Computed values

Formula, Method, Remark, Result
Fe on W's site beside an adatom of H in free-standing monolayer 2H-WSe2, r2SCAN+rVV10, the same atoms are lower as another defect; not checked against measurements, "formation energy when neutral (from bcc Fe, H2 gas and bcc W) 3.02 eV"
Ti on Mo's site in free-standing monolayer 2H-MoTe2, rev-vdW-DF2, not checked against measurements, E^f[D^0] with hcp Ti and bcc Mo as reservoirs -0.44 eV
W on Mo's site beside O on S's site in free-standing monolayer 2H-MoS2, r2SCAN+rVV10, not checked against measurements, "formation energy when neutral (from bcc W, O2 gas, bcc Mo and α-S) -1.20 eV"
an adatom of O on free-standing monolayer 2H-WS2, DFT-HSE06, not checked against measurements, "defect formation energy in the neutral charge state, with the chemical potential set by O2 gas -0.19 eV"
S adatom on free-standing monolayer h-BN, rev-vdW-DF2, not checked against measurements, E_f (q = 0) vs. α-S 2.19 eV
CN at an selenium site in freestanding monolayer 2H-MoSe2, rev-vdW-DF2, "a lower bound, as the guest's own compounds aren't counted; not checked against measurements", "neutral formation energy, Mo-rich, with C from graphite and N from N2 gas 2.16 eV; neutral formation energy, Se-rich, with C from graphite and N from N2 gas 3.08 eV"
isolated K adatom on an unsupported InSe monolayer, rev-vdW-DF2, depends on the cell's size; not checked against measurements, neutral defect formation energy referenced to bcc K -1.28 eV